Computed values

compound; system; functional; remark; result
vitreous Si2N2O; one triplet O2 molecule, lowest-energy interstitial site of one cell, centre 3.23 Å from the nearest pristine host atom, shortest nonbonded contact O···O 3.07 Å; r²SCAN+rVV10; "not checked against measurements; a learned potential made the glass; the search can miss sites where the gas takes an electron or reacts"; "E_sol (vs. free gas, < 0 if bound) -0.38 eV; zero-point energy correction to the solution energy 0.02 eV"
the gas-phase dissociative electron attachment e⁻ + GeCl(NH2) → GeCl + NH2⁻; -; B2GP-PLYP-D3(BJ)//ωB97X-D3(BJ); not checked against measurements; thermodynamic energy threshold E_thr at 0 K 3.12 eV
MoI4 adsorbed on Si-terminated Mo3Si(110); -; rev-vdW-DF2; this method missed its lab check; "binding energy to the surface (negative if bound) -4.06 eV; formation energy relative to Mo(s), HI(g) and H2(g) -5.00 eV"
initially bare Si0.5Ge0.5(100), with buckled dimers (p(2×2)), after adsorbing 8.2 Br per nm²; A = 1.23 nm² per surface cell; r²SCAN+rVV10; "a rebuilt layer, which a real surface needn't reach; one random arrangement of the alloy"; "pre-modification mean Bader charge of surface Ge that becomes bonded to 1 added Br -0.08 e; q_Ge from Bader analysis, averaged over surface Ge with 1 bonded added Br, after modification 0.22 e; mean length of the intact back bonds to Ge, Si before the modification (surface Ge bonded to 1 Br of the added atoms) 2.491 Å; mean length of the intact back bonds to Ge, Si after the modification (surface Ge bonded to 1 Br of the added atoms) 2.440 Å"
α-quartz SiO2; vacancy–Hf complex (V_O–Hf_Si), charge -1, spin 1/2, about C1 symmetry, nucleus: O with 1 Si at 1.58 Å and 1 Hf at 1.97 Å, 1.97 Å from the atom with the most spin; HSE06; a lower, rearranged state exists; "Fermi contact hyperfine coupling a_iso of ¹⁷O -0.63 MHz; axial component of the ¹⁷O hyperfine tensor, (A∥ − A_iso)/2 -4.23 MHz; CQ(¹⁷O) -2.46 MHz; quadrupolar asymmetry parameter ηQ 0.27; Voronoi spin population of the atom 0.047 electrons; p-orbital spin population in the atom's PAW sphere 0.009 electrons"
*CH3O → *CH3 + *O over Mo(110); -; rev-vdW-DF2; not checked against measurements; reaction energy with each species adsorbed separately -1.51 eV
amorphous In-Ga-Zn oxide (In:Ga:Zn = 1:3:2); O atom (bonded to 2 Ga and 1 Zn at 1.85 to 1.92 Å) (the 3rd highest in coupling of 3 such), defect-free, quenched sample 7; r²SCAN with semicore states; "such values missed their lab check; a learned potential made the glass"; C_Q(¹⁷O) 3.93 MHz
Sb-doped Si3Ge (P-4m2, 3.12% of Ge sites substituted, 3.8×10²⁰ cm⁻³); atomically ordered alloy, neutral dopants on a regular lattice, r2SCAN cell of the dopant-free crystal, SOC off; r2SCAN; the same calculation in HSE06 missed its lab check; computed Eg(doped) − Eg(undoped), taken between host-like band edges -0.046 eV